First-principles data

SrSnO3 (space group R-3) by r2SCAN => electron density of states mass 0.38 m_e, effective density of conduction states at 300 K 5.8e+18 per cm³, distance to the next conduction band 3.34 eV, hole mass 3.0 m_e, hole density of states mass 11 m_e, effective density of valence states at 300 K 9.3e+20 per cm³
Rb3Bi2InS6 (space group C2/m) by r2SCAN+rVV10 => electron density of states mass 0.61 m_e, effective density of conduction states at 300 K 1.2e+19 per cm³, distance to the next conduction band 0.35 eV, hole mass 1.4 m_e, hole density of states mass 6.8 m_e, effective density of valence states at 300 K 4.5e+20 per cm³
LiAgCeCl6 (space group P-31c) by r2SCAN+rVV10 => electron density of states mass 48 m_e, effective density of conduction states at 300 K 8.4e+21 per cm³, distance to the next conduction band 0.00 eV, hole mass 3.7 m_e, hole density of states mass 6.7 m_e, effective density of valence states at 300 K 4.3e+20 per cm³
RbHBrCl (space group Cm) by r2SCAN+rVV10 => electron density of states mass 0.45 m_e, effective density of conduction states at 300 K 7.6e+18 per cm³, distance to the next conduction band 1.46 eV, hole mass 2.9 m_e, hole density of states mass 6.5 m_e, effective density of valence states at 300 K 4.2e+20 per cm³
C8H20Cl3NPd (space group Immm) by r2SCAN+rVV10 => electron density of states mass 12 m_e, effective density of conduction states at 300 K 9.8e+20 per cm³, distance to the next conduction band 0.11 eV, hole density of states mass 18 m_e, effective density of valence states at 300 K 1.8e+21 per cm³, distance to the next valence band 0.03 eV
MgCoGeO4 (space group Imma) by r2SCAN+U => electron density of states mass 0.37 m_e, effective density of conduction states at 300 K 5.7e+18 per cm³, distance to the next conduction band of its spin 0.98 eV, hole mass 2.4 m_e, hole density of states mass 3.2 m_e, effective density of valence states at 300 K 1.4e+20 per cm³
V2AtCl5 (space group Pm) by r2SCAN+U+rVV10 => electron density of states mass 7.5 m_e, effective density of conduction states at 300 K 5.1e+20 per cm³, distance to the next conduction band of its spin 0.00 eV, hole mass 4.1 m_e, hole density of states mass 9.0 m_e, effective density of valence states at 300 K 6.8e+20 per cm³
Rb2PbSi2O7 (space group C2/c) by r2SCAN => electron density of states mass 0.77 m_e, effective density of conduction states at 300 K 1.7e+19 per cm³, distance to the next conduction band 0.20 eV, hole mass 2.5 m_e, hole density of states mass 3.3 m_e, effective density of valence states at 300 K 1.5e+20 per cm³